DFT results

α-cristobalite SiO2(101) with 4.9 single silanols per nm², band of the torsion of OH bonded to Si (the higher in wavenumber of 2 such; one mode per cell) at the reacting site after the step O-H* + SiPh(OMe)3 → O-SiPh(OMe)2* + MeOH, 1.6 nm² cell by DFT-PBEsol (remark: such values missed their lab check in r2SCAN+rVV10; the product may have lower forms) → harmonic vibrational wavenumber ν̃ 897 1/cm
Si(001)-2×1 surface without adsorbates, band of the rock of SiH2 bonded to Cl and Si (mixed with the motion of the slab's own bonds; one mode per cell) at the reacting site after the step SiH3Cl(g) → SiH2Cl* + H* (at the two atoms of one dimer (bare Si and bare Si)), cell covering 2.4 square nanometres by r2SCAN+rVV10 (remark: the product may have lower forms) → harmonic vibrational wavenumber ν̃ 492 1/cm, vibrational wavenumber in the harmonic approximation with hydrogen exchanged for deuterium 416 1/cm